{"compound": "2H-SnS2", "space_group": "No. 164", "system": "nanosheet, 2-layer stack", "method": "r2SCAN+D3(BJ)", "average nearest-neighbor distance [Å]": 2.569, "z_max − z_min of the atomic positions [Å]": 8.890, "average interlayer spacing [Å]": 5.961}
{"compound": "černýite (Cu2CdSnS4)", "system": "Te-for-Sn substitution, substituted fraction x = 1/4", "measured": "undoped Cu2CdSnS4 (tetragonal, I-42m): band gap 1.39 eV", "method": "HSE", "theoretical widest band gap in the vicinity of the Fermi level [eV]": 1.123, "theoretical highest occupied to lowest unoccupied eigenvalue gap [eV]": 1.123}
{"compound": "Ga5As2Sb3", "space_group": "Cm", "system": "neutral As-on-Sb antisite (site 1 of 3), 30-atom cell", "method": "r²SCAN", "average outward breathing displacement of the defect's nearest neighbours [Å]": -0.133, "largest atomic shift in the host crystal [Å]": 0.136}
{"compound": "Sc6PdSi2", "space_group": "No. 157", "system": "neutral Pd-on-Sc antisite (4-fold site), supercell of 27 atoms", "method": "N12", "DOS near E_F (about ±0.4 eV) [states/eV per atom]": 1.164}